{"formula": "As2Se3", "sg": "C2/m, #12", "xc": "r2SCAN+rVV10", "magnetic moment per atom [μ_B/atom]": 0.00}
{"formula": "Zr4ZnGa", "sg": "I422, #97", "xc": "r²SCAN", "atomic volume [A^3/atom]": 20.1}